DFT results

Calculations on orthorhombic rubidium sodium telluride RbNaTe (Pnma) with G₀W₀@r2SCAN (with r2SCAN's spin-orbit coupling added) yield a theoretical G0W0+SOC direct band gap of 3.67 eV and a theoretical energy of the minimum direct gap above E$_g$ in G₀W₀ with SO coupling of 0.00 eV.
With G₀W₀@r2SCAN (with r2SCAN's spin-orbit coupling added), we obtain for orthorhombic Cs$_2$Se$_3$S$_2$ (P2$_1$2$_1$2$_1$) a theoretical G0W0+SOC direct band gap of 2.45 eV and a theoretical energy of the minimum direct gap above E$_g$ in G₀W₀ with SO coupling of 0.00 eV.
Calculations on rhombohedral Tl$_2$(BH$_4$)Br (R3m) with G₀W₀@r2SCAN (with r2SCAN's spin-orbit coupling added) yield a theoretical G0W0+SOC direct band gap of 4.38 eV and a theoretical energy of the minimum direct gap above E$_g$ in G₀W₀ with SO coupling of 0.02 eV.
With G₀W₀@r2SCAN (with r2SCAN's spin-orbit coupling added), we obtain for monoclinic BiSbO$_3$ (Cc) a theoretical G0W0+SOC direct band gap of 3.69 eV and a theoretical energy of the minimum direct gap above E$_g$ in G₀W₀ with SO coupling of 0.04 eV.
Calculations on rhombohedral TlSbO$_3$ (R$\bar{3}$) with G₀W₀@r2SCAN (with r2SCAN's spin-orbit coupling added) yield a theoretical G0W0+SOC direct band gap of 4.44 eV and a theoretical energy of the minimum direct gap above E$_g$ in G₀W₀ with SO coupling of 0.00 eV.
Calculations on orthorhombic NaSb$_3$O$_4$I$_2$ (Amm2) with G₀W₀@r2SCAN (with r2SCAN's spin-orbit coupling added) yield a theoretical G0W0+SOC direct band gap of 2.70 eV and a theoretical energy of the minimum direct gap above E$_g$ in G₀W₀ with SO coupling of 0.31 eV.
With G₀W₀@r2SCAN (with r2SCAN's spin-orbit coupling added), we obtain for tetragonal Tl$_2$I$_3$Br (P4/mmm) a theoretical G0W0+SOC direct band gap of 2.39 eV and a theoretical energy of the minimum direct gap above E$_g$ in G₀W₀ with SO coupling of 0.00 eV.
Calculations on rhombohedral potassium bromate (KBrO$_3$) (R3m) with G₀W₀@r2SCAN (with r2SCAN's spin-orbit coupling added) yield a theoretical G0W0+SOC direct band gap of 6.46 eV and a theoretical energy of the minimum direct gap above E$_g$ in G₀W₀ with SO coupling of 0.00 eV.
Calculations on GeSe<sub>4</sub>SnSr (Cc) with G₀W₀@r2SCAN (with r2SCAN's spin-orbit coupling added) yield a theoretical G0W0+SOC direct band gap of 2.33 eV and a theoretical energy of the minimum direct gap above E$_g$ in G₀W₀ with SO coupling of 0.11 eV.
With G₀W₀@r2SCAN (with r2SCAN's spin-orbit coupling added), we obtain for trigonal thallium tetrafluoroberyllate (Tl$_2$BeF$_4$) (P3) a theoretical G0W0+SOC direct band gap of 6.25 eV and a theoretical energy of the minimum direct gap above E$_g$ in G₀W₀ with SO coupling of 1.04 eV.
With G₀W₀@r2SCAN (with r2SCAN's spin-orbit coupling added), we obtain for orthorhombic zirconium tin sulfide ZrSnS$_3$ (Pnma) a theoretical G0W0+SOC direct band gap of 1.80 eV and a theoretical energy of the minimum direct gap above E$_g$ in G₀W₀ with SO coupling of 0.00 eV.
With G₀W₀@r2SCAN (with r2SCAN's spin-orbit coupling added), we obtain for orthorhombic tantalum oxide phosphate (TaO(PO$_4$)) (Imm2) a theoretical G0W0+SOC direct band gap of 6.10 eV and a theoretical energy of the minimum direct gap above E$_g$ in G₀W₀ with SO coupling of 0.39 eV.
With G₀W₀@r2SCAN (with r2SCAN's spin-orbit coupling added), we obtain for KTlO (C2/m) a theoretical G0W0+SOC direct band gap of 3.00 eV and a theoretical energy of the minimum direct gap above E$_g$ in G₀W₀ with SO coupling of 0.62 eV.
Calculations on monoclinic Ba$_4$ZrB$_9$N$_9$F$_{12}$ (C2) with G₀W₀@r2SCAN (with r2SCAN's spin-orbit coupling added) yield a theoretical G0W0+SOC direct band gap of 6.84 eV and a theoretical energy of the minimum direct gap above E$_g$ in G₀W₀ with SO coupling of 0.10 eV.
Calculations on rhombohedral potassium lanthanum telluride KLaTe$_2$ (R$\bar{3}$m) with G₀W₀@r2SCAN (with r2SCAN's spin-orbit coupling added) yield a theoretical G0W0+SOC direct band gap of 3.20 eV and a theoretical energy of the minimum direct gap above E$_g$ in G₀W₀ with SO coupling of 0.71 eV.
Calculations on chalcopyrite BeGeN$_2$ with G₀W₀@r2SCAN (with r2SCAN's spin-orbit coupling added) yield a theoretical G0W0+SOC direct band gap of 5.05 eV and a theoretical energy of the minimum direct gap above E$_g$ in G₀W₀ with SO coupling of 0.07 eV.